First-principles data

According to r²SCAN+rVV10, CsRb₂TlBr₄ (No. 10) has a Tl 6p electron count per atom (filled states) of 0.8, a Br 4p electron count per atom (filled states) of 5.7 and a bromine 4p band centre (filled states only, valence band top at zero) of -0.91 eV.
According to r²SCAN+rVV10, RbAuSe₃ (No. 15) has a Rb 4p electron count per atom (filled states) of 6.0, a rubidium 4p band centre (filled states only, valence band top at zero) of -10.75 eV, an Au 5d electron count per atom (filled states) of 9.6, a gold 5d band centre (filled states only, valence band top at zero) of -3.33 eV, a Se 4p electron count per atom (filled states) of 4.4 and a selenium 4p band centre (filled states only, valence band top at zero) of -2.68 eV.
According to r²SCAN+U, AlVSbO₆ (No. 102) has an Al 3p electron count per atom (filled states) of 0.6, an aluminum 3p band centre (filled states only, valence band top at zero) of -4.54 eV, a V 3d electron count per atom (filled states) of 2.9, a vanadium 3d band centre (filled states only, valence band top at zero) of -2.82 eV, a Sb 5s electron count per atom (filled states) of 0.7 and an antimony 5s band centre (filled states only, valence band top at zero) of -8.61 eV.
According to r2SCAN, Sr₂MnPt₃Sb₄ (No. 115) has a Sb 5p electron count per atom (filled states) of 3.8 and an antimony 5p band centre (filled states only, Fermi level at zero) of -3.67 eV.
According to r2SCAN, YTa(PO₄)₂(SO₄) (No. 9) has a S 3p electron count per atom (filled states) of 1.2, a sulfur 3p band centre (filled states only, valence band top at zero) of -6.99 eV, an O 2p electron count per atom (filled states) of 4.9 and an oxygen 2p band centre (filled states only, valence band top at zero) of -3.17 eV.
At the r2SCAN level, CaCo₉Si₄ (No. 140) shows a Co 3d electron count per atom (filled states) of 7.9, a cobalt 3d band centre (filled states only, Fermi level at zero) of -2.36 eV, a Si 3p electron count per atom (filled states) of 3.1 and a silicon 3p band centre (filled states only, Fermi level at zero) of -4.37 eV.
At the r2SCAN level, LiTlP₂O₇ (No. 4) shows an O 2p electron count per atom (filled states) of 5.0 and an oxygen 2p band centre (filled states only, valence band top at zero) of -2.66 eV.
According to r2SCAN, Ba₂IrO₃ (No. 71) has a Ba 5p electron count per atom (filled states) of 5.9, a barium 5p band centre (filled states only, Fermi level at zero) of -12.70 eV, an Ir 5d electron count per atom (filled states) of 7.4, an iridium 5d band centre (filled states only, Fermi level at zero) of -2.70 eV, an O 2p electron count per atom (filled states) of 5.1 and an oxygen 2p band centre (filled states only, Fermi level at zero) of -4.06 eV.
At the r²SCAN+rVV10 level, Tl₃Mn₂PaTe₆ (No. 12) shows a Tl 6s electron count per atom (filled states) of 1.9, a thallium 6s band centre (filled states only, valence band top at zero) of -5.02 eV, a Tl 6p electron count per atom (filled states) of 1.1, a Mn 3d electron count per atom (filled states) of 5.4, a manganese 3d band centre (filled states only, valence band top at zero) of -3.31 eV and a Pa 6d electron count per atom (filled states) of 2.8.
At the r2SCAN level, Mg₃PN (No. 11) shows a P 3p electron count per atom (filled states) of 5.1, a phosphorus 3p band centre (filled states only, valence band top at zero) of -1.75 eV, a N 2p electron count per atom (filled states) of 5.1 and a nitrogen 2p band centre (filled states only, valence band top at zero) of -1.57 eV.
According to r²SCAN+U, CoFeO(PO₄) (No. 62) has an O 2p electron count per atom (filled states) of 5.1 and an oxygen 2p band centre (filled states only, valence band top at zero) of -3.63 eV.
According to r2SCAN, Ba5SrAu3 (P2/m) has a Ba 5p electron count per atom (filled states) of 6.0, a barium 5p band centre (filled states only, Fermi level at zero) of -14.64 eV, an Au 5d electron count per atom (filled states) of 9.9 and a gold 5d band centre (filled states only, Fermi level at zero) of -4.89 eV.
According to r²SCAN+U, Fe₇Ti₃O₁₅ (No. 9) has a Fe 3d electron count per atom (filled states) of 5.9, an iron 3d band centre (filled states only, valence band top at zero) of -5.51 eV, a Ti 3d electron count per atom (filled states) of 1.9, a titanium 3d band centre (filled states only, valence band top at zero) of -4.96 eV, an O 2p electron count per atom (filled states) of 5.1 and an oxygen 2p band centre (filled states only, valence band top at zero) of -4.37 eV.
At the r²SCAN+rVV10 level, CH₆CaN₂O₁₀Re₂ (No. 2) shows a N 2p electron count per atom (filled states) of 4.2, a nitrogen 2p band centre (filled states only, valence band top at zero) of -4.59 eV, a H 1s electron count per atom (filled states) of 0.4 and a hydrogen 1s band centre (filled states only, valence band top at zero) of -6.94 eV.
At the r2SCAN level, Pd2CuZn3 (P-3m1) shows a Pd 4d electron count per atom (filled states) of 9.6, a palladium 4d band centre (filled states only, Fermi level at zero) of -3.42 eV, a Cu 3d electron count per atom (filled states) of 9.8, a copper 3d band centre (filled states only, Fermi level at zero) of -3.19 eV, a Zn 3d electron count per atom (filled states) of 10 and a zinc 3d band centre (filled states only, Fermi level at zero) of -7.58 eV.
According to r²SCAN+rVV10, La2MgCBi (P4/mmm) has a La 5d electron count per atom (filled states) of 2.1, a La 4f electron count per atom (filled states) of 0.2, a lanthanum 4f band centre (filled states only, Fermi level at zero) of -1.74 eV, a C 2p electron count per atom (filled states) of 3.5, a carbon 2p band centre (filled states only, Fermi level at zero) of -2.25 eV and a Bi 6s electron count per atom (filled states) of 1.6.
At the r2SCAN level, La₂Pd₄AgSn₃ (No. 115) shows a La 5d electron count per atom (filled states) of 2.0, a lanthanum 5d band centre (filled states only, Fermi level at zero) of -2.15 eV, a La 4f electron count per atom (filled states) of 0.1, a lanthanum 4f band centre (filled states only, Fermi level at zero) of -1.69 eV, a Pd 4d electron count per atom (filled states) of 9.3 and a palladium 4d band centre (filled states only, Fermi level at zero) of -3.15 eV.
At the r²SCAN+rVV10 level, La₈GeAs₅ (No. 82) shows a La 5d electron count per atom (filled states) of 2.1, a La 4f electron count per atom (filled states) of 0.2, a lanthanum 4f band centre (filled states only, Fermi level at zero) of -1.84 eV, a Ge 4s electron count per atom (filled states) of 1.3, a germanium 4s band centre (filled states only, Fermi level at zero) of -7.86 eV and a Ge 4p electron count per atom (filled states) of 2.9.
At the r2SCAN level, PtSi₂ (No. 58) shows a Pt 5d electron count per atom (filled states) of 8.9, a platinum 5d band centre (filled states only, Fermi level at zero) of -4.69 eV, a Si 3p electron count per atom (filled states) of 2.7 and a silicon 3p band centre (filled states only, Fermi level at zero) of -3.99 eV.
According to r²SCAN+U, LaMo₃(BO₃)₄ (No. 155) has a B 2p electron count per atom (filled states) of 1.0, a boron 2p band centre (filled states only, valence band top at zero) of -5.78 eV, an O 2p electron count per atom (filled states) of 4.9 and an oxygen 2p band centre (filled states only, valence band top at zero) of -4.15 eV.
According to r2SCAN, Gd₃Au₄Al₂ (No. 12) has a Gd 5d electron count per atom (filled states) of 2.2, a gadolinium 5d band centre (filled states only, Fermi level at zero) of -2.66 eV, a Gd 4f electron count per atom (filled states) of 7.1, a gadolinium 4f band centre (filled states only, Fermi level at zero) of -5.63 eV, an Au 5d electron count per atom (filled states) of 9.5 and a gold 5d band centre (filled states only, Fermi level at zero) of -5.17 eV.
According to r²SCAN+rVV10, C5H4CuO4 (P41212) has an O 2p electron count per atom (filled states) of 4.7 and an oxygen 2p band centre (filled states only, valence band top at zero) of -4.13 eV.
According to r2SCAN, K₃VO₃Se (No. 11) has a K 3p electron count per atom (filled states) of 6.0, a potassium 3p band centre (filled states only, valence band top at zero) of -12.62 eV, a V 3d electron count per atom (filled states) of 3.1, a vanadium 3d band centre (filled states only, valence band top at zero) of -3.29 eV, an O 2p electron count per atom (filled states) of 4.9 and an oxygen 2p band centre (filled states only, valence band top at zero) of -2.55 eV.
At the r²SCAN+rVV10 level, K₂Cu₂NpTe₄ (No. 12) shows a K 3p electron count per atom (filled states) of 6.0, a potassium 3p band centre (filled states only, valence band top at zero) of -14.56 eV, a Cu 3d electron count per atom (filled states) of 9.8, a copper 3d band centre (filled states only, valence band top at zero) of -2.28 eV, a Np 6d electron count per atom (filled states) of 2.4 and a Np 5f electron count per atom (filled states) of 4.1.